Simulation summary

Compound & Space group & Theory & Remark & Result \\
\hline
KY(TeO$_{3}$)$_{2}$ & No. 62 & DFT (r2SCAN) & - & magnetization M 0.00 μ_B/atom \\
Y5Hg2Te2 & Cmce & r2SCAN+rVV10 & - & ρ × λ 77.2 10⁻¹⁶ Ω m²; minimum ρλ over the transport axes 71.8 10⁻¹⁶ Ω m²; ρλ along the worst axis 83.0 10⁻¹⁶ Ω m²; transport spin polarisation P$_{t}$ (negative for minority spin) 69 % \\
Sr$_{4}$TiN$_{4}$ & No. 2 & DFT (r2SCAN) & - & κ$_{L}$ along the highest-κ direction at 300 K (r2SCAN, BTE) 2.99 W/(m K); κ$_{L}$/κ$_{L}$,bulk for a grain size of 50 nm (r2SCAN, 300 K) 62.5 % \\
CaMnSb$_{2}$ & No. 129 & r2SCAN+DMFT at 600 K with a fixed double counting, paramagnetic, with an assumed rate for phonons & with mostly assumed scattering & electrical resistivity at 600 K from dynamical mean-field theory 43 μΩ-cm; DMFT Seebeck coefficient at 600 K 0.1 uV/K \\